First-principles data

According to RPBE, the Si vacancy on Si-terminated C11b MoSi2(001) (ideal cut, lowest-energy termination) (remark: not checked against measurements; this ideal face wouldn't be stable in equilibrium; may not be converged with the cell's size) has a ΔEf^eff vs. stoichiometric bulk at 300 °C of 0.32 eV.
According to PBEsol, the La adatom on the Si-terminated (101) surface of ThSi₂-type LaSi₂ (as-cleaved surface cell kept, top atoms shifted to the lowest minimum found) (remark: not checked against measurements; its lowest form is La on Si's site plus Si adatom; this form of the face wouldn't be stable in equilibrium) has a ΔEf^eff vs. stoichiometric bulk at 300 °C of 1.56 eV.
At the PBEsol level, the Si adatom on ZrSi₂(130) (C49 phase, Si-terminated) (most stable termination, unreconstructed) (remark: not checked against measurements; this ideal face wouldn't be stable in equilibrium) shows a ΔEf^eff vs. stoichiometric bulk at 300 °C of -0.15 eV.
At the PBEsol level, the silicon vacancy defect on the (001)-oriented surface of MnP-type PdSi terminated by Si atoms (most stable termination, unreconstructed) (remark: not checked against measurements; its lowest form is 2 × Si vacancy plus Si adatom; a lower form of the defect may exist; may depend on the cell's size; may not be converged with the cell's size; this ideal face wouldn't be stable in equilibrium) shows a ΔEf^eff vs. stoichiometric bulk at 300 °C of -1.59 eV.